[Ni(C3H4N2)(OH)(H2O)4]+ in water, octahedral, triplet, ligand bound by 1 ring N, protonated at ring N; ligand, in any protonation state: imidazole; B3LYP-D4/C-PCM with no outer waters; highest harmonic frequency 3829 cm-1
aqueous C2H4O2, singlet, protonated at carboxyl O; ligand, in any protonation state: acetate; B3LYP-D4/C-PCM with no outer waters; highest harmonic frequency 3699 cm-1
[Cd(HO2)3(H2O)2]⁻(aq), distorted trigonal bipyramidal, singlet, ligand bound by 3 O, protonated at O ×3; ligand, in any protonation state: peroxide; B3LYP-D4/C-PCM with no outer waters; highest harmonic frequency 3805 cm-1
[Fe(C4H5NO4)(H2O)3]+ in water, octahedral, sextet, ligand bound by 1 amine N and 2 carboxyl O; ligand, in any protonation state: L-aspartate; B3LYP-D4/C-PCM with no outer waters; highest harmonic frequency 3810 cm-1
[Ni(C6H4O2)2(H2O)2]²⁻ in aqueous solution, octahedral, triplet, ligand bound by 4 phenolic O; ligand, in any protonation state: catecholate; B3LYP-D4/C-PCM with no outer waters; highest harmonic frequency 3830 cm-1
[VF5(H2O)](aq), S = 0 state in an octahedral environment; B3LYP-D4/C-PCM with no outer waters; highest harmonic frequency 3787 cm-1
[Ni(CH2N5)(H2O)5]+ in water, octahedral, triplet, ligand bound by 1 ring N; ligand, in any protonation state: 5-aminotetrazolate; B3LYP-D4/C-PCM with no outer waters; highest harmonic frequency 3827 cm-1
[Ag(NH3)3]+ in water, distorted T-shaped, singlet; B3LYP-D4/C-PCM with no outer waters; highest harmonic frequency 3582 cm-1
[CrCl(H2O)4]+ in water, square pyramidal, quintet; B3LYP-D4/C-PCM with no outer waters; highest harmonic frequency 3837 cm-1
[Ga(NO3)(H2O)5]²⁺(aq), octahedral, singlet, ligand bound by 1 O; ligand, in any protonation state: nitrate; B3LYP-D4/C-PCM with no outer waters; highest harmonic frequency 3785 cm-1
[Ti(NO2)(OH)3(H2O)](aq), distorted octahedral, singlet, ligand bound by 2 O; ligand, in any protonation state: nitrite; B3LYP-D4/C-PCM with no outer waters; highest harmonic frequency 3819 cm-1
[Fe(NO2)(H2O)5]²⁺(aq), pentagonal bipyramidal, sextet, ligand bound by 2 O; ligand, in any protonation state: nitrite; B3LYP-D4/C-PCM with no outer waters; highest harmonic frequency 3803 cm-1
aqueous [RuO(O2)(OH)2(H2O)], trigonal bipyramidal, triplet, ligand bound by 1 O; ligand, in any protonation state: peroxide; B3LYP-D4/C-PCM with no outer waters (remark: a ligand is largely a radical, so the oxidation state is only formal); highest harmonic frequency 3787 cm-1
[RuF3(H2O)3](aq), six-coordinate octahedral, total spin 1/2; B3LYP-D4/C-PCM with no outer waters; highest harmonic frequency 3792 cm-1
aqueous [Zr(C2H3O2)(OH)4(H2O)]⁻, distorted octahedral, singlet, ligand bound by 1 carboxyl O; ligand, in any protonation state: acetate; B3LYP-D4/C-PCM with no outer waters; highest harmonic frequency 3843 cm-1
[VO2(C3H2O4)(H2O)]⁻(aq), distorted trigonal bipyramidal, singlet, ligand bound by 2 carboxyl O; ligand, in any protonation state: malonate; B3LYP-D4/C-PCM with no outer waters; highest harmonic frequency 3808 cm-1
aqueous [Fe(C6H4O2)(H2O)4], octahedral, quintet, ligand bound by 2 phenolic O; ligand, in any protonation state: catecholate; B3LYP-D4/C-PCM with no outer waters; highest harmonic frequency 3835 cm-1
aqueous [Ga(NH3)(H2O)5]³⁺, octahedral, singlet; B3LYP-D4/C-PCM with no outer waters; highest harmonic frequency 3788 cm-1
aqueous [RuF3(OH)2(H2O)]²⁻, octahedral, doublet; B3LYP-D4/C-PCM with no outer waters; highest harmonic frequency 3796 cm-1
[Ce(H2PO4)(H2O)7]²⁺(aq), square antiprismatic, doublet, ligand bound by 1 phosphoryl O, protonated at phosphoryl O ×2; ligand, in any protonation state: phosphate; B3LYP-D4/C-PCM with no outer waters; highest harmonic frequency 3839 cm-1
aqueous [Au(NH2OH)(H2O)]⁺, linear, singlet, ligand bound by 1 amine N, protonated at O on N; ligand, in any protonation state: hydroxylamine; B3LYP-D4/C-PCM with no outer waters; highest harmonic frequency 3775 cm-1
[MoOF4(H2O)]⁻(aq), distorted octahedral, S = 1/2; B3LYP-D4/C-PCM with no outer waters; highest harmonic frequency 3831 cm-1
[ZrF5(H2O)]⁻(aq), S = 0 state in an octahedral environment; B3LYP-D4/C-PCM with no outer waters; highest harmonic frequency 3827 cm-1
aqueous [TiF6]³⁻, octahedral, doublet; B3LYP-D4/C-PCM with no outer waters; highest harmonic frequency 467 cm-1
aqueous [SbF(OH)2(H2O)], seesaw, singlet; B3LYP-D4/C-PCM with no outer waters; highest harmonic frequency 3826 cm-1
[Cu(C3H4N2)(OH)(H2O)3]+ in water, square pyramidal, doublet, ligand bound by 1 ring N, protonated at ring N; ligand, in any protonation state: imidazole; B3LYP-D4/C-PCM with no outer waters; highest harmonic frequency 3841 cm-1
[SnF(H2O)5]3+ cation in aqueous media, S = 0 state in an octahedral environment; B3LYP-D4/C-PCM with no outer waters; highest harmonic frequency 3723 cm-1
[CrO2F3]⁻(aq), singlet, trigonal-bipyramidal structure; B3LYP-D4/C-PCM with no outer waters; highest harmonic frequency 1051 cm-1
[Ag(NH3)(H2O)3]+ in water, roughly tetrahedral, singlet; B3LYP-D4/C-PCM with no outer waters; highest harmonic frequency 3845 cm-1
[Cr(OH)2(H2O)3](aq), square pyramidal, quintet; B3LYP-D4/C-PCM with no outer waters; highest harmonic frequency 3842 cm-1
[Si(OH)4](aq), tetrahedral coordination, spin singlet; B3LYP-D4/C-PCM with no outer waters; highest harmonic frequency 3815 cm-1
[Ga(C4H4O6)(H2O)4]+ in water, octahedral, singlet, ligand bound by 1 alcohol O and 1 carboxyl O, protonated at alcohol O and carboxyl O; ligand, in any protonation state: L-tartrate; B3LYP-D4/C-PCM with no outer waters; highest harmonic frequency 3802 cm-1